First-principles data

| crystal | system | theory | remark | thermodynamic threshold energy at 0 K [eV] |
|---|---|---|---|---|
| Br-atom loss on electron ionization of gaseous SiHClBr (products: SiHCl⁺ + Br + 2 e⁻) | - | B2GP-PLYP-D3(BJ)//ωB97X-D3(BJ) | not checked against measurements | 11.70 |
| the gas-phase dissociative ionization e⁻ + AlMe2(SH) → AlMe2 + SH⁺ + 2 e⁻ | - | CCSD(T)//ωB97X-D3(BJ) | not checked against measurements | 14.56 |
| H-atom loss on electron ionization of gaseous H2O2 (products: HO2⁺ + H + 2 e⁻) | parent molecule: hydrogen peroxide | CCSD(T)//ωB97X-D3(BJ) | - | 14.98 |
| the gas-phase dissociative ionization e⁻ + TiCl3(NH3) → TiCl3⁺ + NH3 + 2 e⁻ | - | B2GP-PLYP-D3(BJ)//ωB97X-D3(BJ) | not checked against measurements | 10.03 |
| the gas-phase dissociative ionization e⁻ + SiCl3 → SiCl2⁺ + Cl + 2 e⁻ | - | B2GP-PLYP-D3(BJ)//ωB97X-D3(BJ) | not checked against measurements | 12.33 |
| gas-phase ion-pair formation e⁻ + Co(MeCp)2 → Co(MeCp)⁺ + MeCp⁻ + e⁻ | - | ωB97M-V//ωB97X-D3(BJ) | not checked against measurements | 8.55 |
| the gas-phase dissociative ionization e⁻ + ZnMe(NiPr2) → ZnMe⁺ + NiPr2 + 2 e⁻ | - | ωB97M-V//ωB97X-D3(BJ) | not checked against measurements | 10.36 |
| gas-phase dissociative ionization e⁻ + HfCpBr → HfCp + Br⁺ + 2 e⁻ | - | CCSD(T)//ωB97X-D3(BJ) | not checked against measurements; a ground state's spin is unsure; spin-contaminated | 16.32 |
| gas-phase electron-impact dissociative ionization IrO(OH) + e⁻ → O⁺ + Ir(OH) + 2e⁻ | - | r2SCAN-D4//ωB97X-D3(BJ) | not checked against measurements; includes a large, rough spin-orbit shift | 19.78 |
| gas-phase dissociative ionization e⁻ + AlPhCl2 → AlPhCl⁺ + Cl + 2 e⁻ | - | ωB97M-V//ωB97X-D3(BJ) | not checked against measurements | 11.89 |
| the gas-phase ion-pair formation e⁻ + PbMe → Pb⁺ + CH3⁻ + e⁻ | - | PBE0-D3(BJ)//ωB97X-D3(BJ) | not checked against measurements | 8.69 |
| gas-phase dissociative ionization e⁻ + ZrCl(NMe2) → Zr(NMe2) + Cl⁺ + 2 e⁻ | - | CCSD(T)//ωB97X-D3(BJ) | not checked against measurements; a ground state's spin is unsure | 17.98 |
| gas-phase dissociative ionization e⁻ + GeCl2(py) → GeCl(py) + Cl⁺ + 2 e⁻ | py: pyridine | B2GP-PLYP-D3(BJ)//ωB97X-D3(BJ) | not checked against measurements | 16.94 |
| gas-phase ion-pair formation e⁻ + AlCl2(hfac) → AlCl2⁺ + hfac⁻ + e⁻ | hfac: hexafluoroacetylacetonato | B2GP-PLYP-D3(BJ)//ωB97X-D3(BJ) | not checked against measurements | 9.71 |
| gas-phase EI fragmentation pathway HfF2(OH) + e⁻ → [HfF2]⁺ + OH + 2e⁻ | - | PBE0-D3(BJ)//ωB97X-D3(BJ) | not checked against measurements | 13.12 |
| gas-phase dissociative ionization e⁻ + AlMe(SMe) → AlMe⁺ + SMe + 2 e⁻ | - | CCSD(T)//ωB97X-D3(BJ) | not checked against measurements | 10.14 |